Computed values

Calculations on H at an interstitial site in amorphous Ga-Zn oxide (Ga:Zn = 5:1 at. ratio) (174-atom sample no. 8) with r2SCAN (remark: a learned potential made the glass; not checked against measurements; the RPA puts such levels lower in energy) yield a thermodynamic transition level (+1/-1) below EC (most favorable site per charge state, only hydride configurations at q = -1) of -0.43 eV and an EC − ε(+1/-1) with each charge state at its lowest-energy site of -0.35 eV. Calculations on an O atom (bonded to S, and to Al of the surface) of intact adsorbed SO2 on bare NiAl(110) surface (coverage 1.08 per nm²) with r2SCAN+rVV10 yield an O–S bond length of 1.58 Å, an adsorbate–surface O–Al bond length of 1.83 Å and a perpendicular height above the outermost heavy atom of the adsorbate-free substrate of 1.8 Å. Calculations on an adlayer of CO on Mo(110) (1.12 nm² cell) with rev-vdW-DF2 yield a ΔE_ads per adsorbate (mean, 0.9 nm^-2, negative = exothermic) of -1.97 eV, a ΔE_ads per adsorbate (mean, 3.6 nm^-2, negative = exothermic) of -2.05 eV, a ΔE_ads per adsorbate (mean, 5.3 nm^-2, negative = exothermic) of -1.95 eV, a ΔE_ads per adsorbate (mean, 7.1 nm^-2, negative = exothermic) of -1.90 eV, a ΔE_ads per adsorbate (mean, 8.9 nm^-2, negative = exothermic) of -1.84 eV and a ΔE_ads per adsorbate (mean, 10.7 nm^-2, negative = exothermic) of -1.81 eV. With r2SCAN+rVV10, we obtain for Y,Nb-codoped polar orthorhombic HfO₂ (Pca2₁) with 6.25% Y and 6.25% Nb on the cation sites (stress-free, one quasi-random Hf28Y2Nb2O64 cell, single domain, axis 1 the long one and 3 along the polarization as counted from fluorite) (remark: not checked against measurements) a C44 of 95 GPa, a C55 of 94 GPa and a C66 of 135 GPa. With BEEF-vdW on rescaled rev-vdW-DF2 geometries, we obtain for atomic N on the Si-terminated MnP-type RhSi(011) surface (axes b < a < c, 1.3 N atoms/nm², most stable site) (remark: the same calculation in rev-vdW-DF2 missed its lab check on pure metals) an E_ads(N) vs. NH₃(g) − 3/2 H₂(g) (exothermic if < 0) of 1.61 eV. With r2SCAN+rVV10, we obtain for ZrO₂:Ge (Pca2₁, Ge on 6.25% of cation sites) (stress-free, one quasi-random Zr30Ge2O64 cell, single domain, axis 1 the long one and 3 along the polarization as counted from fluorite) (remark: not checked against measurements) a C11 of 309 GPa, a C22 of 371 GPa, a C33 of 380 GPa, a C23 of 130 GPa, a C13 of 96 GPa and a C12 of 119 GPa. With r2SCAN, we obtain for an O atom (bonded to 3 In; 2.81 Å from the defect) at interstitial H (charge -1; as a hydroxyl; nearest metals Ga at 2.7 Å, Zn at 2.7 Å, In at 2.9 Å, In at 2.9 Å and In at 3.1 Å) in amorphous InGaZnO_x (In/Ga/Zn molar ratio 2/2/1) (remark: not checked against measurements; a learned potential made the glass; metals trap two of the electrons, and in HSE06 such forms are almost never as stable as charge +1; without the cell's charged background, about 0.2 eV higher per unit of positive charge; with the core hole its sign may differ) an initial-state O 1s core-level shift (CLS) from the mean O binding energy in the defect-free film of -0.37 eV and an initial-state O 1s core-level binding energy shift relative to the same atom in the defect-free structure of 0.08 eV. With r2SCAN+rVV10 on rescaled r2SCAN geometries, we obtain for F trapped at a vacancy of N in TaN (P-6m2) (F next to 6 Ta and 8 N) (remark: not checked against measurements) an interstitial F–vacancy binding energy without zero-point correction (positive = attractive) of 3.35 eV and an Eb(F–vacancy) for interstitial F (positive = bound, incl. r²SCAN ZPE) of 3.41 eV. With DD-PBE0, we obtain for N on O's site in amorphous InGaZnO4 (cooled at 3 K/ps) (at an O site originally bonded to Ga at 1.85 Å, Zn at 1.96 Å, In at 2.16 Å, In at 2.38 Å) (remark: a learned potential made the glass; not checked against measurements, and a related check on crystals missed; one site in one model) a transition level (+/−) below Ec of 1.68 eV and a transition level (+/−) above Ev of 1.81 eV. Calculations on an unsupported 5-cation-layer (111) slab cleaved from ferroelectric o-HfO₂ (Pca21) (polar axis c, 1×2 cell, with 1 × (F⁻ added on the positive face and O replaced by F on the negative face) per 90 Å² cell) with r2SCAN+rVV10 (remark: not checked against measurements; the k-mesh can miss a band edge) yield an E_vac − E_CBM(bulk) at the positive polar face of 2.24 eV and an electron affinity of the P− face measured from the bulk EC of 2.95 eV. Calculations on an amorphous ternary oxide containing indium and zinc in a mole ratio of 1 to 3 (defect-free) with LAK ΔSCF on r2SCAN geometries (remark: such values missed their lab check; a learned potential made the glass) yield a change in the mean binding-energy difference O 1s less In 3d (relative to crystalline In2O3, mean over 4 quenched samples) of -0.01 eV, a change in the mean binding-energy difference O 1s less In 3d (relative to crystalline In2O3, lowest of 4 quenched samples) of -0.04 eV, a change in the mean binding-energy difference O 1s less In 3d (relative to crystalline In2O3, highest of 4 quenched samples) of 0.01 eV, a between-sample variability (1 s.d.) of the shift in the mean O 1s binding energy referenced to In 3d, for 4 quenched samples of 0.02 eV, a change in the mean binding-energy difference O 1s less Zn 2p (relative to crystalline ZnO, mean over 4 quenched samples) of -0.51 eV and a change in the mean binding-energy difference O 1s less Zn 2p (relative to crystalline ZnO, lowest of 4 quenched samples) of -0.60 eV. Calculations on aqueous [CrO2F2(OH)]⁻ (trigonal bipyramidal, singlet) with B3LYP-D4/C-PCM with no outer waters yield a shortest bonded Cr–F distance of 1.832 Å, a d_max(Cr–F) of 1.872 Å, a Cr–O(oxo) bond distance of 1.574 Å and a length of the Cr–O(H) bond of 1.840 Å. Calculations on oxygen vacancy (V_O) in amorphous indium gallium zinc oxide with In:Ga:Zn = 1:2:1 (171-atom sample no. 6, Fermi level at the conduction band minimum, against ½O2) with HSE06 (relaxed in HSE06) (remark: a learned potential made the glass; not checked against measurements) yield a ΔEf(min) + ΔEm(long-range) for charge state +2 of 3.80 eV. With r2SCAN, we obtain for L12 Cu₃Pd (r2SCAN structure) a specific Sharvin conductance, (001) plane of 0.886 ×10¹⁵ S/m², a specific Sharvin conductance, (110) plane of 0.958 ×10¹⁵ S/m² and a specific Sharvin conductance, (111) plane of 0.933 ×10¹⁵ S/m². With r2SCAN-D4//ωB97X-D3(BJ), we obtain for gaseous Zn(Me-amd)2 (name: bis(N,N'-dimethylacetamidinato)zinc) (remark: not checked against measurements; the ion is at best metastable) an adiabatic EA (anion rearranges during geometry optimization) of -0.28 eV and a VDE of the rearranged anion of 1.47 eV. With a collision-limit estimate on CCSD(T)//PBE0-D3(BJ), we obtain for the gas-phase reaction [CaMe2]2 → 2 CaMe2 (remark: not checked against measurements) a log10 of an upper bound on the high-pressure rate constant in s⁻¹ at 200 °C of -6.1, a log10 of an upper bound on the high-pressure rate constant in s⁻¹ at 300 °C of -1.8 and a log10 of an upper bound on the high-pressure rate constant in s⁻¹ at 400 °C of 1.2. Calculations on the gas-phase dissociation BH3(SMe2) → BH2(SMe2) + H with ωB97M-V//ωB97X-D3(BJ) (remark: not checked against measurements) yield a BDE at 0 K of 4.05 eV. Calculations on an isolated neutral B–Sc atom pair (lowest electronic state found, relative to the separate atoms) with scalar-relativistic r2SCAN (remark: not checked against measurements) yield an interaction energy at a separation of 0.1 Å of 7849.8 eV, an interaction energy at a separation of 0.125 Å of 5525.7 eV, an interaction energy at a separation of 0.15 Å of 4093.4 eV, an interaction energy at a separation of 0.2 Å of 2451.0 eV, an interaction energy at a separation of 0.25 Å of 1559.3 eV and an interaction energy at a separation of 0.3 Å of 1034.4 eV. With HSE06 ΔSCF, we obtain for a Si atom (bonded to 1 H at 1.50 Å and 4 O at 1.68 to 1.76 Å; bonded to the added H; 3.3 Å into the amorphous SiO2 from the interface) at interstitial H (charge -1; 4.5 Å into the amorphous SiO2 from the interface) in a stack of SiO2 on Si0.5Ge0.5(001) strained to Si (remark: atoms' shifts narrowly missed their lab check; one small model of the interface; the alloy is an ordered stand-in; the frozen core made Si's shifts 12% too large in test molecules) a Si 2p core-level shift relative to the same atom in the defect-free structure of -2.13 eV. Calculations on Asᵢ in monoclinic B₄C (Cm) with HSE06 (remark: a lower state may be missing; a further charge may be stable; this method missed its lab check) yield a lowest charge state that is stable of -3 e. Calculations on Pb_{W} in 2H-WS₂ (P6₃/mmc) with DD-RSH-CAM (remark: a lower state may be missing) yield a highest stable charge q of 0.00 e. With r2SCAN with HSE06 band edges, we obtain for Mg_{W} in monoclinic WO₃ (P2₁/c) (remark: the host's gap is unsure; the carriers probably lie mostly on the host's atoms) a transition level (+/−) above Ev of 1.37 eV and a transition level (+/−) below Ec of 1.73 eV. With r2SCAN, we obtain for a freestanding 1.18-nm-thick (001)-oriented thin film of tetragonal NbAs (I4₁md) (8 atomic layers, unlike faces with the top one Nb-terminated, with 8.3 F atoms/nm² adsorbed in an ordered layer on the top face) a DOS at EF per conductor atom of 0.446 states/(eV atom). Calculations on Mn_{Si} in β-Si₃N₄ (P6₃/m) (charge -2, spin 5/2, about Cs symmetry, nucleus: Si with 4 N at 1.65 to 1.76 Å, 3.04 Å from the atom with the most spin, mean of 2 alike) with PBEsol on HSE06 geometries (remark: the isotropic part lacks core polarization) yield a ²⁹Si isotropic hyperfine coupling constant of -6.09 MHz and a ²⁹Si anisotropic hyperfine parameter b (with A∥ = a + 2b) of -0.51 MHz.